Computed values

| compound | case | method | remark | result |
|---|---|---|---|---|
| InGaZnO$_4$ in a low-density amorphous state at 5.24 g/cm³ | O atom (bonded to 2 In and 1 Ga at 1.83 to 2.11 Å), defect-free, melt-quenched sample 8 | HSE06 on r²SCAN geometries | such values missed their lab check; a learned potential made the glass | C_Q(¹⁷O) 5.01 MHz |
| amorphous mixed oxide of indium, gallium and zinc in the atomic proportions 2:2:1 | O atom (bonded to 1 In, 1 Ga and 3 Zn; to 1 Ga and 2 Zn without the defect; 2.56 Å from the defect) at interstitial H (charge -1; as H on metal; nearest metals Zn at 1.7 Å, Ga at 1.7 Å, Ga at 3.1 Å, Ga at 3.4 Å and Zn at 3.5 Å) | DFT (r2SCAN) | such values missed their lab check; a learned potential made the glass; usually not the lowest form at this charge | C_Q(¹⁷O) 1.88 MHz; η$_Q$ 0.46 |
| non-crystalline In-Ga oxide of metal composition In:Ga = 1:5 | O atom (bonded to 1 In and 3 Ga; 2.65 Å from the defect) at an O vacancy holding one H (charge +1; as H on metal; the missing O was bonded to 3 Ga; nearest metals Ga at 1.9 Å, Ga at 2.1 Å, Ga at 2.3 Å, In at 3.0 Å and Ga at 3.4 Å) | LAK on r²SCAN geometries | such values missed their lab check; a learned potential made the glass; the sign means little, as η is near 1 | C_Q(¹⁷O) 0.96 MHz |
| amorphous In-Ga oxide (In:Ga = 3:1) | O atom (bonded to 4 In at 2.11 to 2.34 Å), defect-free, quenched sample 3 | r²SCAN with semicore states | such values missed their lab check; a learned potential made the glass | C_Q(¹⁷O) 1.49 MHz |
| amorphous mixed oxide of indium, gallium and zinc in the atomic proportions 2:1:1 | O atom (bonded to 2 In, 1 Ga and 1 Zn; 3.35 Å from the defect) at an O vacancy holding one H (charge +1; as H on metal; the missing O was bonded to 1 In, 1 Ga and 1 Zn; nearest metals Zn at 1.7 Å, In at 2.1 Å, Ga at 2.5 Å, Ga at 3.0 Å and Zn at 3.6 Å) | LAK on r²SCAN geometries | such values missed their lab check; a learned potential made the glass; includes a lasting rearrangement of the glass | C_Q(¹⁷O) -2.59 MHz |
| non-crystalline In-Zn oxide of metal composition In:Zn = 1:3 | O atom (bonded to 4 Zn; 3.14 Å from the defect) at interstitial H (charge -1; as H on metal; nearest metals Zn at 1.6 Å, Zn at 1.8 Å, In at 2.2 Å, Zn at 2.6 Å and Zn at 3.4 Å) | DFT (r2SCAN) | such values missed their lab check; a learned potential made the glass; usually not the lowest form at this charge; includes a lasting rearrangement of the glass | C_Q(¹⁷O) -2.30 MHz; η$_Q$ 0.70 |
| amorphous mixed oxide of indium, gallium and zinc in the atomic proportions 5:1:3 | O atom (bonded to 2 In and 2 Zn; 2.63 Å from the defect) at an O vacancy (charge 0; the missing O was bonded to 4 In; nearest metals In at 1.7 Å, In at 1.9 Å, In at 2.1 Å, In at 2.6 Å and Zn at 3.2 Å) | HSE06 on r²SCAN geometries | such values missed their lab check; a learned potential made the glass; it may ionize in a larger cell | C_Q(¹⁷O) 1.46 MHz |
| a-In$_2$O$_3$ | O atom (bonded to 4 In at 2.07 to 2.21 Å), defect-free, melt-quenched sample 1 | DFT (r2SCAN) | such values missed their lab check; a learned potential made the glass | C_Q(¹⁷O) -1.57 MHz; η$_Q$ 0.44 |
| amorphous mixed oxide of indium, gallium and zinc in the atomic proportions 1:1:2 | O atom (bonded to 1 In and 3 Zn; 3.78 Å from the defect) at an O vacancy (charge +2; the missing O was bonded to 1 Ga and 2 Zn; nearest metals Zn at 1.9 Å, Zn at 2.1 Å, Ga at 2.6 Å, Ga at 3.1 Å and Zn at 3.2 Å) | DFT (r2SCAN) | such values missed their lab check; a learned potential made the glass | C_Q(¹⁷O) -3.30 MHz; η$_Q$ 0.88 |
| amorphous mixed oxide of indium, gallium and zinc in the atomic proportions 4:2:3 | O atom (bonded to 1 In and 3 Zn at 2.00 to 2.08 Å), defect-free, melt-quenched sample 5 | r²SCAN with semicore states | such values missed their lab check; a learned potential made the glass | C_Q(¹⁷O) -2.01 MHz |
| amorphous mixed oxide of indium, gallium and zinc in the atomic proportions 2:1:2 | O atom (bonded to 4 In; 3.70 Å from the defect) at interstitial H (charge -1; as H on metal; nearest metals Zn at 1.6 Å, In at 2.0 Å, Zn at 2.8 Å, Zn at 3.5 Å and Zn at 3.6 Å) | DFT (r2SCAN) | such values missed their lab check; a learned potential made the glass; usually not the lowest form at this charge | C_Q(¹⁷O) -2.57 MHz; η$_Q$ 0.50 |
| amorphous mixed oxide of indium, gallium and zinc in the atomic proportions 1:3:6 | O atom (bonded to 1 In and 3 Zn; 3.49 Å from the defect) at an O vacancy (charge 0; the missing O was bonded to 2 Ga and 2 Zn; nearest metals Ga at 1.4 Å, Ga at 1.6 Å, Zn at 2.1 Å, Zn at 2.5 Å and Zn at 3.3 Å) | HSE06 on r²SCAN geometries | such values missed their lab check; a learned potential made the glass | C_Q(¹⁷O) 2.47 MHz |
| amorphous In-Ga-Zn oxide (In:Ga:Zn = 3:1:1) | O atom (bonded to 2 In, 1 Ga and 1 Zn; 3.53 Å from the defect) at interstitial H (charge -1; as a hydroxyl; nearest metals In at 2.5 Å, In at 2.6 Å, In at 2.7 Å, Zn at 2.8 Å and In at 2.8 Å) | DFT (r2SCAN) | such values missed their lab check; a learned potential made the glass; metals trap two of the electrons, and in HSE06 such forms are almost never as stable as charge +1; includes a lasting rearrangement of the glass | C_Q(¹⁷O) 2.33 MHz; η$_Q$ 0.89 |
| a-Ga$_2$O$_3$ | O atom (bonded to 3 Ga; 2.73 Å from the defect) at an O vacancy (charge 0; the missing O was bonded to 3 Ga; nearest metals Ga at 1.6 Å, Ga at 1.6 Å, Ga at 3.0 Å, Ga at 3.1 Å and Ga at 3.8 Å) | HSE06 on r²SCAN geometries | such values missed their lab check; a learned potential made the glass; the sign means little, as η is near 1 | C_Q(¹⁷O) -3.95 MHz |
| amorphous mixed oxide of indium, gallium and zinc in the atomic proportions 1:3:2 | O atom (bonded to 3 Ga and 1 Zn at 1.88 to 2.21 Å), defect-free, melt-quenched sample 7 | r²SCAN with semicore states | such values missed their lab check; a learned potential made the glass | C_Q(¹⁷O) -2.43 MHz |
| amorphous mixed oxide of indium, gallium and zinc in the atomic proportions 10:1:1 | O atom (bonded to 2 In and 1 Ga; 2.84 Å from the defect) at an O vacancy holding one H (charge +1; as H on metal; the missing O was bonded to 2 In, 1 Ga and 1 Zn; nearest metals In at 2.1 Å, Zn at 2.2 Å, In at 2.2 Å, Ga at 2.4 Å and In at 3.6 Å) | HSE06 on r²SCAN geometries | such values missed their lab check; a learned potential made the glass | C_Q(¹⁷O) 5.68 MHz |